Compound  System  Method  Remark  Result
CO on clean Ni(100)  molecular adsorption, coverage 1.04 nm⁻²  r²SCAN+rVV10  -  net QTAIM charge of the adsorbate -0.55 e; ΔΦ_ads 0.33 eV; absolute net spin population of the adsorbate from Hirshfeld analysis 0.22 Bohr magnetons
atomic hydrogen on the aluminum/rhodium-terminated (110) face of RhAl precovered with rhodium at 15.8 atoms/nm²  simulation cell of 1.01 nm² in the surface plane  rev-vdW-DF2  -  net atoms-in-molecules (AIM) charge of the adsorbate -0.16 e; work-function difference between the surface with and without the adsorbate 0.01 eV; highest-frequency harmonic mode of the adsorbate 1071 1/cm
Ni(CH2CHCH2)Cp adsorbed on Si-terminated NiSi2(111) precovered with 7.8 Cl per nm²  simulation cell of 1.15 nm² in the surface plane  rev-vdW-DF2  -  net atoms-in-molecules (AIM) charge of the adsorbate 0.36 e; work-function difference between the surface with and without the adsorbate -1.38 eV; highest-frequency harmonic mode of the adsorbate 3158 1/cm
Cu(cod) adsorbed on Al/Cu-terminated η2-CuAl(001) (axes b < c < a)  cod: 1,5-cyclooctadiene  rev-vdW-DF2  -  net atoms-in-molecules (AIM) charge of the adsorbate -1.09 e; adsorption-induced work function shift Δφ for a surface area of 1.23 nm² per adsorbate -0.65 eV; highest-frequency harmonic mode of the adsorbate 3039 1/cm
CH adsorbed on Si-terminated tetragonal WSi2(112) precovered with 12.1 O per nm²  1.24 nm² cell  rev-vdW-DF2  the surface itself rearranges; the layer rearranges into a higher form than its reference, and a lower one may exist; may include a further rebuilding of the surface  net atoms-in-molecules (AIM) charge of the adsorbate -1.07 e; work-function difference between the surface with and without the adsorbate 0.18 eV; highest-frequency harmonic mode of the adsorbate 2909 1/cm
SiCl₄/C54-TiSi₂(111) (Si termination, I precoverage 5.9 nm⁻²)  simulation cell of 1.36 nm² in the surface plane  rev-vdW-DF2  the layer has a lower arrangement that the search missed  net atoms-in-molecules (AIM) charge of the adsorbate -0.04 e; work-function difference between the surface with and without the adsorbate -0.05 eV; highest-frequency harmonic mode of the adsorbate 589 1/cm
NH₃ adsorbed on CH₂CHCH₂-precovered Ir(211) with 1.8 CH₂CHCH₂ per nm²  simulation cell of 1.09 nm² in the surface plane  rev-vdW-DF2  -  net atoms-in-molecules (AIM) charge of the adsorbate 0.20 e; work-function difference between the surface with and without the adsorbate -0.38 eV; highest-frequency harmonic mode of the adsorbate 3443 1/cm
Pt(CH2CHCH2)2 adsorbed on Si-terminated PtSi(011) (axes b < a < c) precovered with 3.8 N(CH3)2 per nm²  simulation cell of 1.58 nm² in the surface plane  rev-vdW-DF2  -  net atoms-in-molecules (AIM) charge of the adsorbate -1.56 e; work-function difference between the surface with and without the adsorbate -0.17 eV; highest-frequency harmonic mode of the adsorbate 3128 1/cm
O atom on Rh(111) precovered with 2.5 N,N′-dimethylacetamidinate (Me-amd) groups per nm²  1.57 nm² cell, Me-amd: N,N'-dimethylacetamidinate  rev-vdW-DF2  -  net atoms-in-molecules (AIM) charge of the adsorbate -0.79 e; work-function difference between the surface with and without the adsorbate 0.04 eV; highest-frequency harmonic mode of the adsorbate 476 1/cm
H₂ on the CH₃-modified RuAl(100) slab (aluminum termination, initial CH₃ surface density 7.4 per nm²)  simulation cell of 1.07 nm² in the surface plane  rev-vdW-DF2  a stray imaginary mode, so a lower structure may lie near  net atoms-in-molecules (AIM) charge of the adsorbate 0.00 e; work-function difference between the surface with and without the adsorbate -0.01 eV; highest-frequency harmonic mode of the adsorbate 4288 1/cm
CHCHCHCHCCH* on W(110)  -  rev-vdW-DF2  -  net atoms-in-molecules (AIM) charge of the adsorbate -2.26 e; adsorption-induced work function shift Δφ for a surface area of 1.14 nm² per adsorbate -0.58 eV; highest-frequency harmonic mode of the adsorbate 3049 1/cm
H adsorbed on the Si-terminated (112) surface of tetragonal MoSi₂ with 5.6 preadsorbed I atoms per nm²  simulation cell of 1.24 nm² in the surface plane  rev-vdW-DF2  the surface itself rearranges; the search may have missed a lower arrangement of the layer  net atoms-in-molecules (AIM) charge of the adsorbate -0.42 e; work-function difference between the surface with and without the adsorbate -0.05 eV; highest-frequency harmonic mode of the adsorbate 1588 1/cm
CHC(CH)N adsorbed on Co/Si-terminated CoSi2(110)  -  rev-vdW-DF2  -  net atoms-in-molecules (AIM) charge of the adsorbate -2.79 e; adsorption-induced work function shift Δφ for a surface area of 1.21 nm² per adsorbate -0.26 eV; highest-frequency harmonic mode of the adsorbate 2986 1/cm
CH3CH2OH on clean Nb(110)  molecular adsorption, coverage 0.81 nm⁻²  r²SCAN+rVV10  at best metastable, as a reacted form is lower in r2SCAN+rVV10  net QTAIM charge of the adsorbate -0.09 e; ΔΦ_ads -0.85 eV
SiH3N(CH3)2 adsorbed on Ru/Si-terminated CsCl-type RuSi(110) precovered with 6.2 CO per nm²  simulation cell of 0.97 nm² in the surface plane  rev-vdW-DF2  the surface itself rearranges; an adsorbed state may be short-lived  net atoms-in-molecules (AIM) charge of the adsorbate 0.02 e; work-function difference between the surface with and without the adsorbate -1.15 eV; highest-frequency harmonic mode of the adsorbate 3072 1/cm
cyclo-CCH(O)CHCHCH_ads at the Cu(111) surface  -  rev-vdW-DF2  -  net atoms-in-molecules (AIM) charge of the adsorbate -0.88 e; adsorption-induced work function shift Δφ for a surface area of 0.9 nm² per adsorbate -0.55 eV; highest-frequency harmonic mode of the adsorbate 3129 1/cm
CF₂ on hydroxyl-covered monoclinic ZrO₂ (1̄11) with μ1-OH, bridging OH and H₂O densities of 2.3, 2.3 and 2.3 nm⁻², respectively  molecular adsorption, coverage 0.75 nm⁻²  r²SCAN+rVV10  at best metastable, as a reacted form is lower in r2SCAN+rVV10; a bond of the surface opens  net QTAIM charge of the adsorbate -0.07 e; adsorbate-induced shift of the vacuum level 0.23 eV
SiMe3(NMe2) adsorbed on chlorinated α-Al2O3(0001), with 5.1 terminal Cl and 5.1 bridging OH per nm²  molecular adsorption, coverage 0.73 nm⁻²  r²SCAN+rVV10  -  net QTAIM charge of the adsorbate 0.01 e; adsorbate-induced shift of the vacuum level -0.08 eV
atomic H adsorbed on Si-terminated MnP-type RhSi(011) (axes b < a < c) precovered with 15.2 H per nm²  simulation cell of 1.58 nm² in the surface plane  rev-vdW-DF2  -  net atoms-in-molecules (AIM) charge of the adsorbate -0.08 e; work-function difference between the surface with and without the adsorbate -0.05 eV; highest-frequency harmonic mode of the adsorbate 1946 1/cm
Mo(CO)₆ at the θ-TaN(0001) surface, fully NH-terminated on the next N sites  molecular adsorption, coverage 1.12 nm⁻²  r²SCAN+rVV10  an idealized termination  net QTAIM charge of the adsorbate -0.06 e; ΔΦ_ads 0.18 eV
adsorbed CH₃CH₂O on Mo(110) with preadsorbed O at 10.7 atoms/nm²  simulation cell of 1.12 nm² in the surface plane  rev-vdW-DF2  the layer has a lower arrangement that the search missed  net atoms-in-molecules (AIM) charge of the adsorbate -0.44 e; work-function difference between the surface with and without the adsorbate -0.67 eV; highest-frequency harmonic mode of the adsorbate 3052 1/cm
C2H5 adsorbed on Ru(0001) precovered with 1.9 (EtCp) per nm²  1.59 nm² cell  rev-vdW-DF2  -  net atoms-in-molecules (AIM) charge of the adsorbate -0.29 e; work-function difference between the surface with and without the adsorbate -0.11 eV; highest-frequency harmonic mode of the adsorbate 2998 1/cm
CH3F adsorbed on bare monoclinic HfO2(-111)  coverage 0.76 per nm², intact  r²SCAN+rVV10  -  net QTAIM charge of the adsorbate 0.00 e; adsorbate-induced shift of the vacuum level -0.52 eV
RuO₄ adsorbed on fluorinated bixbyite Y₂O₃(111) with 3.1 bridging F per nm²  molecular adsorption, coverage 0.52 nm⁻²  r²SCAN+rVV10  -  net QTAIM charge of the adsorbate -0.32 e; adsorbate-induced shift of the vacuum level 0.27 eV